formula; space group; theory; result
rhombohedral BBa₂PPd₆; R3̄m, no. 166; r²SCAN; "average Bader volume of Ba 23.7 Å3; average Bader volume of Pd 19.4 Å3; average Bader volume of B 7.6 Å3; average Bader volume of P 18.6 Å3"
orthorhombic IrO₈Ru₃; Immm, no. 71; r²SCAN; "lightness in the CIE L*a*b* color space 61; a* value 22; b* (CIELAB color) 16; C* value in CIELAB color space 27"
tetragonal Ca₄SbSi; P4/mmm, no. 123; r²SCAN; "optical reflectivity R at 450 nm 32 %; optical reflectivity R at 550 nm 30 %; optical reflectivity R at 633 nm 27 %; optical reflectivity R at 650 nm 26 %"
monoclinic AlF₅Zn; C2/c, no. 15; r²SCAN; "Al quadrupolar coupling constant C_Q (absolute value) 2.15 MHz; highest Al NQR frequency 0.614 MHz"
rhombohedral Bi₆InMg₈; R3̄, no. 148; r2SCAN+rVV10; "11 component of the elastic stiffness tensor in Voigt notation 62.3 GPa; 12 component of the elastic stiffness tensor in Voigt notation 37.3 GPa; 13 component of the elastic stiffness tensor in Voigt notation 24.9 GPa; 33 component of the elastic stiffness tensor in Voigt notation 67.1 GPa; 44 component of the elastic stiffness tensor in Voigt notation 17.7 GPa; 14 component of the elastic stiffness tensor in Voigt notation -0.2 GPa"
Ba2ScTaSe6; Fm-3m; HSE06; "theoretical E_g (direct) 0.46 eV; theoretical band-gap energy (incl. SOC) 0.32 eV; theoretical minimum direct band gap with spin-orbit coupling 0.32 eV"
trigonal La₃SbTe₂; P3̄m1, no. 164; r2SCAN+rVV10; "real part of the dielectric constant at a wavelength of 633 nm 6.0; absorptive part ε_2 of the complex permittivity for 633 nm light 4.7"
triclinic C₁₃H₁₇N₃OS; P1̄, no. 2; r2SCAN+rVV10; average electron effective mass 4.00 m_e
orthorhombic CaN₂Sn; Pna2₁, no. 33; r2SCAN shifted to the HSE06 gap; "static refractive index n(0) 2.28; high-frequency dielectric constant 5.18; n at 589 nm 2.42; Δn (long-wavelength limit) 0.037; 589 nm birefringence 0.052; direct optical absorption onset E_onset at 1 μm⁻¹ 2.53 eV"
tetragonal LaRhSn₅; P4/mmm, no. 123; r²SCAN; "free-carrier plasma energy without interband screening 4.21 eV; lowest of the three principal unscreened plasma energies 3.70 eV; lowest plasmon frequency 14.19 eV; −Re(ε)/Im(ε) at a wavelength of 633 nm 0.13; α_s (opaque sample) 34 %; light transmittance τ_v of a 10 nm layer 15 %"
cubic Ag₄BiSr; F4̄3m, no. 216; r²SCAN; "modulus of rigidity (G) 22.8 GPa; E 61.4 GPa; Poisson's coefficient ν 0.35; density 8.98 g cm⁻³; bulk modulus under hydrostatic loading 66.4 GPa; elastic anisotropy index Aᵁ 0.12"
CsNaTcI6; P312; r2SCAN+rVV10; "effective mass of holes in the a–b plane 10 m_e; effective hole mass along the crystallographic c axis 30 m_e"
orthorhombic CoMn₃P₂; Pmc2₁, no. 26; r²SCAN; magnetic moment 0.00 μB per atom
CaPd2As; Pnma; r²SCAN; "ε_2 at 3 eV excluding the intraband (Drude) term 12; ε_2 at 5 eV excluding the intraband (Drude) term 5.9"
orthorhombic AuCoNa₂O₄; Amm2, no. 38; r2SCAN+U; magnetic moment 0.00 μB per atom
triclinic Ag₃AuIn₃O₈; P1̄, no. 2; r²SCAN; average electron effective mass 3.10 m_e